Simulation summary

When one NH3 molecule in amorphous GeO2 (at one cell's bottleneck, in a ring of 9 Ge and 9 O atoms, centred 2.01 Å from the nearest atom of the undisturbed glass, closest contact H to O 2.07 Å) is calculated with rev-vdW-DF2 on r²SCAN+rVV10 geometries (remark: not checked against measurements; a learned potential made the glass; a lower path may be missing), the barrier to permeation (highest point of the easiest path through the glass, relative to the free gas) is 0.14 eV and the barrier to diffusion (highest point of the easiest path through the glass, relative to the lowest site) is 1.91 eV.

When one CO molecule in glassy GeS2 (at one cell's bottleneck, in a ring of 8 Ge and 8 S atoms, centred 2.48 Å from the nearest atom of the undisturbed glass, closest contact O to S 2.95 Å) is calculated with r²SCAN+rVV10 (remark: not checked against measurements; a learned potential made the glass), the barrier to permeation (highest point of the easiest path through the glass, relative to the free gas) is 0.47 eV, the barrier to diffusion (highest point of the easiest path through the glass, relative to the lowest site) is 0.73 eV and the zero-point correction to the barrier to permeation is 0.03 eV.

We ran r²SCAN+rVV10 on one H2O molecule in amorphous La2Si2O7 (at one cell's bottleneck, in a ring of 2 La, 3 Si and 5 O atoms, centred 1.29 Å from the nearest atom of the undisturbed glass, closest contact H to O 1.82 Å) (remark: not checked against measurements; a learned potential made the glass; bonds of the glass change; for the intact gas, which may also react with the glass; a lower path may be missing) and found that its barrier to permeation (highest point of the easiest path through the glass, relative to the free gas) is 0.62 eV and its zero-point correction to the barrier to permeation is 0.11 eV.

When one N2 molecule in glassy Nb2O5 (at one cell's bottleneck, in a ring of 6 Nb and 6 O atoms, centred 1.72 Å from the nearest atom of the undisturbed glass, closest contact N to O 2.41 Å) is calculated with PBE0-D3(BJ) on r²SCAN+rVV10 geometries (remark: not checked against measurements; a learned potential made the glass), the barrier to permeation (highest point of the easiest path through the glass, relative to the free gas) is 1.84 eV and the barrier to diffusion (highest point of the easiest path through the glass, relative to the lowest site) is 1.82 eV.

When one Ar atom in amorphous Zr2Al2O7 (at one cell's bottleneck, in a ring of 4 Al, 1 Zr and 5 O atoms, centred 2.17 Å from the nearest atom of the undisturbed glass, closest contact Ar to O 2.39 Å) is calculated with rev-vdW-DF2 on r²SCAN+rVV10 geometries (remark: not checked against measurements; a learned potential made the glass; bonds of the glass change; a lower path may be missing), the barrier to permeation (highest point of the easiest path through the glass, relative to the free gas) is 5.31 eV and the barrier to diffusion (highest point of the easiest path through the glass, relative to the lowest site) is 4.07 eV.

We ran PBE0-D3(BJ) on r²SCAN+rVV10 geometries on one Kr atom in amorphous MgAl2O4 (at one cell's bottleneck, in a ring of 5 Al, 1 Mg and 6 O atoms, centred 1.3 Å from the nearest atom of the undisturbed glass, closest contact Kr to O 2.50 Å) (remark: not checked against measurements; a learned potential made the glass; bonds of the glass change; a lower path may be missing) and found that its barrier to permeation (highest point of the easiest path through the glass, relative to the free gas) is 5.51 eV and its barrier to diffusion (highest point of the easiest path through the glass, relative to the lowest site) is 3.55 eV.

When one Ar atom in glassy Na2Si2O5 (at one cell's bottleneck, in a ring of 2 Na, 4 Si and 6 O atoms, centred 2.13 Å from the nearest atom of the undisturbed glass, closest contact Ar to Na 2.53 Å) is calculated with PBE0-D3(BJ) on r²SCAN+rVV10 geometries (remark: not checked against measurements; a learned potential made the glass; bonds of the glass change), the barrier to permeation (highest point of the easiest path through the glass, relative to the free gas) is 1.75 eV and the barrier to diffusion (highest point of the easiest path through the glass, relative to the lowest site) is 1.38 eV.

When one Kr atom in glassy InGaZnO4 is calculated with rev-vdW-DF2 on r²SCAN+rVV10 geometries (remark: not checked against measurements; a learned potential made the glass; in some cells a lower path may be missing, or the gas only turns or shifts at the saddle, or one of the path's saddles is unconfirmed, so the barrier may be too low), the barrier to permeation (highest point of the easiest path through the glass, relative to the free gas, median over 5 cells) is 4.98 eV.

We ran rev-vdW-DF2 on r²SCAN+rVV10 geometries on one N2 molecule in BSG dielectric containing four boron atoms per 15 silicon atoms (represented by Si30B8O72) (at one cell's bottleneck, in a ring of 8 Si, 2 B and 10 O atoms, centred 1.86 Å from the nearest atom of the undisturbed glass, closest contact N to O 2.54 Å) (remark: not checked against measurements; the glass is a bond-switching model) and found that its barrier to permeation (highest point of the easiest path through the glass, relative to the free gas) is 1.25 eV and its barrier to diffusion (highest point of the easiest path through the glass, relative to the lowest site) is 1.52 eV.

When one Ar atom in amorphous Y2Si2O7 (at one cell's bottleneck, in a ring of 3 Y, 2 Si and 5 O atoms, centred 1.37 Å from the nearest atom of the undisturbed glass, closest contact Ar to O 2.49 Å) is calculated with PBE0-D3(BJ) on r²SCAN+rVV10 geometries (remark: not checked against measurements; a learned potential made the glass; bonds of the glass change), the barrier to permeation (highest point of the easiest path through the glass, relative to the free gas) is 3.86 eV and the barrier to diffusion (highest point of the easiest path through the glass, relative to the lowest site) is 3.13 eV.

When one N2 molecule in glassy Hf2Si2O5N2 (at one cell's bottleneck, in a ring of 2 Hf, 4 Si, 2 N and 4 O atoms, centred 1.79 Å from the nearest atom of the undisturbed glass, closest contact N to O 2.28 Å) is calculated with r²SCAN+rVV10 (remark: not checked against measurements; a learned potential made the glass; for the intact gas, which may also react with the glass), the barrier to permeation (highest point of the easiest path through the glass, relative to the free gas) is 2.65 eV, the barrier to diffusion (highest point of the easiest path through the glass, relative to the lowest site) is 2.64 eV and the zero-point correction to the barrier to permeation is 0.07 eV.

When one Ar atom in glassy WO3 (diffusion bottleneck in a single cell, its center 2.92 Å from the closest atom of the guest-free glass, closest contact d(Ar–O) = 2.99 Å) is calculated with PBE0-D3(BJ) on r²SCAN+rVV10 geometries (remark: not checked against measurements; a learned potential made the glass; its cells are open ones, with large voids), the barrier to permeation (highest point of the easiest path through the glass, relative to the free gas) is -0.04 eV and the barrier to diffusion (highest point of the easiest path through the glass, relative to the lowest site) is 0.19 eV.